DFT results

Br-for-Se substitution in a freestanding monolayer of InSe was studied in HSE06 (remark: depends on the cell's size; not checked against measurements), where its formation energy when neutral (from solid Br and solid Se) equals 1.11 eV. Within TASK, an O vacancy with added NH near the interface of amorphous SiO2 on amorphous InGaZnO4 (model 2) (0.5 Å into the amorphous InGaZnO4 from interface 2) (remark: one site in one model; shallow levels aren't counted) is found to have a stable charge across the gap of amorphous InGaZnO4 of 0.00 e. adsorbed HF on the Si₀.₅Ge₀.₅(100)-2×1 surface with singly Cl-terminated dimers (one Cl per dimer atom) (undissociated, 0.82 molecules/nm²) was studied in RPBE-D3//r2SCAN+rVV10 (remark: not checked against measurements; one random arrangement of the alloy), where its adsorption energy (negative if bound) equals -0.19 eV. adsorption structure of SiH₄ on dehydrated a-SiO₂ bearing 1.4 free OH nm⁻² and strained, surface-exposed silicon atoms (coverage 0.69 per nm², reacted: split into SiH3 (on O) and H (on Si), 1 Si-H bond opened) was studied in HSE06-D3//r2SCAN+rVV10 (remark: the same calculation in r2SCAN+rVV10 missed its lab check; one small patch, and a learned potential made the glass; the surface is metastable, as it has a lower form; other products may be lower), where its reactive adsorption energy from the gas (negative if exothermic) equals -1.54 eV. N in place of O at the 180° domain wall on (010) in polar orthorhombic (Pca21) HfO2 (with the tetragonal pattern kept and the polar layers in register, charge -1, defect at (0.25, 0.75, 0.25) of the non-polar parent's cell, 3-fold O site, one defect per 53 Å² of wall, wall moving with oxygen staying in its cation tetrahedron) was studied in r2SCAN on r2SCAN+rVV10 geometries (remark: not checked against measurements), where its barrier for the same area of wall without the defect equals 0.282 eV. Within DD-r2SCAN, N_O–F_O in m-HfO₂ (energetically preferred configuration in each charge state) (remark: the pair may not be bound; the supercell may bias an open shell's anisotropy; not checked against measurements) is found to have a slope of the formation energy with tensile biaxial strain in the (001) plane (charge +3, Fermi level at the valence band top) of -33 meV/% and a slope of the formation energy with tensile strain under uniaxial stress along [100] (charge +3, Fermi level at the valence band top) of 59 meV/%. A Ga atom (bonded to 5 O; to 6 O without the defect; 2.49 Å from the defect) at an O vacancy (charge +2; the missing O was bonded to 1 In and 2 Ga; nearest metals Ga at 2.0 Å, In at 2.4 Å, Ga at 2.5 Å, Ga at 3.4 Å and Ga at 3.7 Å) in amorphous In-Ga oxide (In:Ga = 1:5) was studied in LAK on r2SCAN geometries (remark: such values missed their lab check; a learned potential made the glass; the structure isn't a minimum in HSE06; includes a lasting rearrangement of the glass), where its quadrupole coupling C_Q of ⁷¹Ga equals 24.4 MHz. Within HSE06 (partly with r2SCAN force constants) + T-matrix and Boltzmann transport, a Liᵢ center in α-Al₂O₃ (N_defect = 1e20 cm^-3, charge state +1, free-carrier scattering omitted) (remark: the same calculation in r2SCAN missed its lab check on dopants that give free carriers; the defect's scattering is probably a little low) is found to have a mean phonon-defect scattering rate from the force-constant change alone (2 THz) of 0.098 ns⁻¹, a mean phonon-defect scattering rate from the force-constant change alone (3 THz) of 0.50 ns⁻¹, a mean phonon-defect scattering rate from the force-constant change alone (4 THz) of 1.7 ns⁻¹, a mean phonon-defect scattering rate from the force-constant change alone (6 THz) of 15 ns⁻¹, a mean phonon-defect scattering rate from the force-constant change alone (8 THz) of 61 ns⁻¹ and a mean phonon-defect scattering rate from the force-constant change alone (12 THz) of 100 ns⁻¹. Within r2SCAN, substitutional N at the O site in amorphous InGaZnO₄ (O site, originally CN = 3 with r(O–Ga) = 1.85, 1.86 Å and r(O–Zn) = 2.11 Å) (remark: a learned potential made the glass; not checked against measurements, and a related check on crystals missed; one site in one model) is found to have a reaction energy of filling the O vacancy (negative if favourable) (from ½N2, charge 0 when empty and -1 when filled, Fermi level at the conduction band minimum) of 0.45 eV and a reaction energy of filling the O vacancy (negative if favourable) (from ½N2, charge +2 when empty and -1 when filled, Fermi level at the conduction band minimum) of 0.66 eV. Within LDA, Mg-Ti co-doped wurtzite GaN with 16.7% Mg and 16.7% Ti on the cation sites ((0001) film, 0% biaxial strain, one Ga₃₂Mg₈Ti₈N₄₈ SQS) (remark: the same calculation in r2SCAN+rVV10 missed its lab check) is found to have an optical permittivity perpendicular to c of 6.22 and an optical permittivity along c of 6.50. Within ωB97X-D3(BJ), gaseous As2⁻ (doublet, anion of: diarsenic) is found to have a As-As distance of 2.155 Å. Within optB88-vdW//rev-vdW-DF2, the CH₃C(CH)O* + O* → CH₃C(C)O* + OH* step on the (111) surface of Ni (remark: not checked against measurements) is found to have a reaction energy (each species adsorbed separately) of 0.21 eV. Si(100)-(2×1) with one OH and one H on each dimer, all OH on the same side of the dimer row, after replacing 3.4 OH per nm² by Cl (1.18 nm² surface cell) was studied in r2SCAN+rVV10 (remark: from a provisional projection), where its mean ICOHP of the intact back bonds to Si before the modification (surface Si bonded to 1 Cl of the added atoms) equals -5.37 eV and its mean ICOHP of the intact back bonds to Si after the modification (surface Si bonded to 1 Cl of the added atoms) equals -5.31 eV. Within r2SCAN+rVV10, P42/nmc ZrO₂ containing 6.25 cation% La, 3.12 cation% Si and compensating vacancies on 1.56% of O sites (fully relaxed, single Zr₂₉La₂SiO₆₃ SQS) is found to have a mean Bader charge of La of 2.16 e, a mean Bader charge of Zr of 2.69 e, a mean Bader charge of Si of 3.31 e and a mean Bader charge of O of -1.36 e. the Σ5 (001) twist grain boundary in fcc Ag was studied in PBEsol (remark: not checked against measurements), where its work of separation equals 1.68 J/m². Within RPBE//rev-vdW-DF2, Co(CH3CH(CH3)NCHCHNC(CH3)CH3)(iPr-dad) adsorbed on Al/Co-terminated CoAl(110) (iPr-dad: 1,4-diisopropyl-1,4-diazabutadiene) (remark: the same calculation in rev-vdW-DF2 missed its lab check; the program warned about an electronic state) is found to have a formation energy (against Co(s), CH4(g), NH3(g) and H2(g)) of 19.89 eV. Within scalar-relativistic r2SCAN, an isolated pair of neutral Ne and Y atoms (lowest electronic state found, spin-unrestricted) is found to have an expectation value of S² (1.1 Å apart) of 0.79, an expectation value of S² (1.2 Å apart) of 0.77, an expectation value of S² (1.3 Å apart) of 0.77, an expectation value of S² (1.4 Å apart) of 0.77, an expectation value of S² (1.5 Å apart) of 0.78 and an expectation value of S² (1.6 Å apart) of 0.79. Within r2SCAN-D4//ωB97X-D3(BJ), gaseous RuCl(NH2) (name: amidochlororuthenium) is found to have an electronic energy of the triplet relative to the quintet of 0.40 eV. An O atom (bonded to 3 In and 1 Ga; 3.35 Å from the defect) at an O vacancy (charge 0; the missing O was bonded to 3 In and 1 Zn; nearest metals In at 1.9 Å, In at 2.0 Å, In at 2.4 Å, Zn at 2.7 Å and Ga at 3.6 Å) in amorphous In-Ga-Zn oxide (In:Ga:Zn = 4:1:1) was studied in r2SCAN (remark: not checked against measurements; a learned potential made the glass; it may ionize in a larger cell; with the core hole its sign may differ), where its initial-state O 1s binding-energy shift (relative to its element's mean in the defect-free film) equals 0.29 eV and its initial-state O 1s binding-energy shift (relative to the same atom without the defect) equals 0.27 eV. thermal ALD of NiSi2 on Si-terminated NiSi2(111) from NiCl2, then SiH2Cl2 (doses: 10 Pa for 2 s then 100 Pa for 10 s, with 5 s purges) was studied in a mean-field microkinetic model on rev-vdW-DF2 (worse than guessing on published processes) (remark: this model missed its lab check; growth from the precursor alone may be false; some by-products' volatility is assumed; whether it grows is reversed if a metal atom can join or leave the film with one halogen; saturation is unsure, as dense layers rebuild the surface; unlimited, CVD-like growth from an endless supply of gas; the amount may depend on the film's assumed reach), where its net Ni growth per cycle (400 °C) equals 30 atoms/nm² and its net Si growth per cycle (400 °C) equals 42 atoms/nm². gaseous Pb(OH)3 was studied in ωB97M-V//PBE0-D3(BJ), where its ground-state spin multiplicity equals 2. CO₂* → CO* + O* on Ir(111) with 9.7 × 10¹⁴ O atoms/cm² present beforehand (surface cell area 1.03 nm²) was studied in rev-vdW-DF2 (remark: the layer rearranges into a higher form than its reference, and a lower one may exist; the search may have missed a lower arrangement of the layer), where its O-C distance in the transition state (breaking bond) equals 1.89 Å, its magnitude of the transition state's imaginary frequency (rigid slab) equals 294 cm-1, its net Bader charge on the adsorbate in the transition state equals -0.64 e and its zero-point correction to the forward barrier equals -0.05 eV. Within PBEsol on HSE06 geometries, V_Zn–Cu_Zn in zincite (OZn) (charge -1, spin 1, about Cs symmetry, nucleus: O with 1 Cu at 1.91 Å and 3 Zn at 2.01 to 2.03 Å, 1.91 Å from the atom with the most spin, mean of 2 alike) is found to have an isotropic ¹⁷O hyperfine coupling a of -17.6 MHz, an axial ¹⁷O hyperfine coupling b (A∥ = a + 2b) of -12.5 MHz, a quadrupole coupling eQVzz/h of ¹⁷O of -2.65 MHz and a net spin on the atom (in its Voronoi cell) of 0.171 electrons. AlMe2(OiPr) adsorbed on AlN(0001), with NH2 on three in four of the top Al atoms and NH3 on the rest (coverage 1.00 per nm², intact) was studied in HSE06-D3//r2SCAN+rVV10 (remark: not checked against measurements; the slab has an unscreened polarization field; counts from the monomer, though the vapour can be largely dimers), where its adsorption energy (negative if bound) equals -1.61 eV. Within r2SCAN + spin-orbit coupling, Ir₃MgSi₇ (R3̄c) (r2SCAN lattice parameters and atomic positions) is found to have a ballistic conductance per area (across the (0001) plane) of 0.256 ×10¹⁵ S/m², a ballistic conductance per area (across the (10-10) plane) of 0.271 ×10¹⁵ S/m², a ballistic conductance per area (across the (11-20) plane) of 0.271 ×10¹⁵ S/m² and a ballistic conductance per area (across the (10-11) plane) of 0.274 ×10¹⁵ S/m². the gas-phase dissociative electron attachment e⁻ + InMe(OH)2 → InMe(OH)⁻ + OH was studied in PBE0-D3(BJ)//ωB97X-D3(BJ) (remark: not checked against measurements), where its thermochemical threshold energy at 0 K equals 2.03 eV. Within PBEsol on r2SCAN+rVV10 geometries, rock-salt MgO with 1 Be for Mg in 16 formula units ((111) film at +1% biaxial strain, space group Cm, pseudocubic axes a ≤ b ≤ c) (remark: not checked against measurements) is found to have a mean Born effective charge of Mg along a of 1.97 e, a mean Born effective charge of Mg along b of 1.97 e, a mean Born effective charge of Mg along c of 1.97 e, a mean Born effective charge of Be along a of 2.00 e, a mean Born effective charge of Be along b of 2.01 e and a mean Born effective charge of Be along c of 2.01 e. Within r2SCAN + spin-orbit coupling + Boltzmann transport, B₂CoW₂ (Immm) (remark: the same calculation in r2SCAN missed its lab check) is found to have an electron mean free path at 295 K, as ρλ over the phonon-limited resistivity (along a) of 5.25 nm, an electron mean free path at 295 K, as ρλ over the phonon-limited resistivity (along b) of 5.58 nm, an electron mean free path at 295 K, as ρλ over the phonon-limited resistivity (along c) of 5.48 nm, a current-weighted electron mean free path at 295 K (along a) of 5.57 nm, a current-weighted electron mean free path at 295 K (along b) of 6.07 nm and a current-weighted electron mean free path at 295 K (along c) of 5.95 nm. adsorbed CH₃CH(CH₂)CH₃ on the Al/Rh-terminated (110) surface of RhAl (surface cell area 1.01 nm²) was studied in RPBE//rev-vdW-DF2 (remark: not checked against measurements), where its mean formation energy per adsorbate (1.0 per nm², against CH4(g) and H2(g)) equals 3.58 eV, its mean formation energy per adsorbate (3.0 per nm², against CH4(g) and H2(g)) equals 3.65 eV, its mean formation energy per adsorbate (4.0 per nm², against CH4(g) and H2(g)) equals 3.74 eV, its mean formation energy per adsorbate (4.9 per nm², against CH4(g) and H2(g)) equals 4.25 eV and its mean formation energy per adsorbate (5.9 per nm², against CH4(g) and H2(g)) equals 4.99 eV. Within CCSD(T)//ωB97X-D3(BJ), the gas-phase dissociative ionization e⁻ + SiMe(OH)2 → Si(OH)2 + CH3⁺ + 2 e⁻ (remark: not checked against measurements) is found to have a thermochemical threshold energy at 0 K of 11.48 eV. Within PBEsol on r2SCAN+rVV10 geometries, the rutile phase of TiO₂ ((100) film strained 50% of the way to the lattice of WO2, space group Pnnm, the ideal rutile cell's axes) (remark: this method missed its lab check; its symmetry isn't settled) is found to have an optical permittivity along a of 7.00, an optical permittivity along b of 7.26 and an optical permittivity along c of 8.84. The reaction Si-CH3 + HF → Si-F + CH4 of one molecule with one Si-CH3 bond in hydrogenated amorphous SiC with 42 atomic percent hydrogen (simulated as Si₄₀C₄₄H₆₀) (single typical site, bond length 1.88 Å, first shell of target Si: 4 C, of leaving C: 3 H and 1 Si, angles to the bond at C: 106°, 108°, 120°) was studied in r2SCAN+rVV10 (remark: this method missed its lab check on reaction energies; the glass is a bond-switching model), where its free energy of reaction (each gas at 1 bar, with the by-product removed to the gas, 25 °C) equals -1.70 eV, its free energy of reaction (each gas at 1 bar, with the by-product removed to the gas, 400 °C) equals -1.68 eV and its free energy of reaction (each gas at 1 bar, with the by-product removed to the gas, 900 °C) equals -1.63 eV.